FeTa2S6 [Cm, No. 8], hole transport by r2SCAN with spin–orbit coupling (remark: The undoped crystal's own electrons and holes change the coefficient by 10 μV/K or more up to 10¹⁸ per cm³ at 900 K, and the second set's often at heavier doping and lower temperature too. Those values hang on the gap, and on giving electrons and holes the same relaxation time. r2SCAN usually makes a gap too narrow. HSE06 gives these bands a gap of 1.79 eV) => thermopower S with 1e+18 carriers/cm³ at 900 K 554 μV K⁻¹, thermopower S with 1e+19 carriers/cm³ at 900 K 573 μV K⁻¹, thermopower S with 1e+20 carriers/cm³ at 900 K 379 μV K⁻¹, thermopower S with 1e+21 carriers/cm³ at 900 K 191 μV K⁻¹
KTbS2 [R-3m], holes by r2SCAN with spin–orbit coupling => thermopower S with 1e+18 carriers/cm³ at 900 K 714 μV K⁻¹, thermopower S with 1e+19 carriers/cm³ at 900 K 516 μV K⁻¹, thermopower S with 1e+20 carriers/cm³ at 900 K 323 μV K⁻¹, thermopower S with 1e+21 carriers/cm³ at 900 K 160 μV K⁻¹
CaAlF5 [P21/c, No. 14], negative charge carriers (e⁻) by HSE06 with spin–orbit coupling => thermopower S with 1e+18 carriers/cm³ at 900 K -564 μV K⁻¹, thermopower S with 1e+19 carriers/cm³ at 900 K -367 μV K⁻¹, thermopower S with 1e+20 carriers/cm³ at 900 K -181 μV K⁻¹
Ca2SnO4 [Cmce, No. 64], negative charge carriers (e⁻) by HSE06 with spin–orbit coupling => thermopower S with 1e+18 carriers/cm³ at 900 K -525 μV K⁻¹, thermopower S with 1e+19 carriers/cm³ at 900 K -329 μV K⁻¹, thermopower S with 1e+20 carriers/cm³ at 900 K -149 μV K⁻¹
RbH2PO4·H2O [P21/c, No. 14], hole transport by r2SCAN with spin–orbit coupling (remark: The holes are so heavy that they may hop rather than move in bands, which the calculation assumes) => thermopower S with 1e+18 carriers/cm³ at 900 K 898 μV K⁻¹, thermopower S with 1e+19 carriers/cm³ at 900 K 700 μV K⁻¹, thermopower S with 1e+20 carriers/cm³ at 900 K 502 μV K⁻¹, thermopower S with 1e+21 carriers/cm³ at 900 K 305 μV K⁻¹
HgZnSe2 [Pna21], electrons by r2SCAN with spin–orbit coupling (remark: The undoped crystal's own electrons and holes change the coefficient by 10 μV/K or more up to 10¹⁸ per cm³ at 900 K, and the second set's often at heavier doping and lower temperature too. Those values hang on the gap, and on giving electrons and holes the same relaxation time. r2SCAN usually makes a gap too narrow. HSE06 gives these bands a gap of 0.96 eV) => thermopower S with 1e+18 carriers/cm³ at 900 K -235 μV K⁻¹, thermopower S with 1e+19 carriers/cm³ at 900 K -135 μV K⁻¹
YF3 [P63/m, No. 176], negative charge carriers (e⁻) by HSE06 with spin–orbit coupling => thermopower S with 1e+18 carriers/cm³ at 900 K -773 μV K⁻¹, thermopower S with 1e+19 carriers/cm³ at 900 K -575 μV K⁻¹, thermopower S with 1e+20 carriers/cm³ at 900 K -380 μV K⁻¹, thermopower S with 1e+21 carriers/cm³ at 900 K -213 μV K⁻¹
In3VO7 [Cmcm], electrons by r2SCAN with spin–orbit coupling => thermopower S with 1e+18 carriers/cm³ at 900 K -767 μV K⁻¹, thermopower S with 1e+19 carriers/cm³ at 900 K -568 μV K⁻¹, thermopower S with 1e+20 carriers/cm³ at 900 K -371 μV K⁻¹, thermopower S with 1e+21 carriers/cm³ at 900 K -184 μV K⁻¹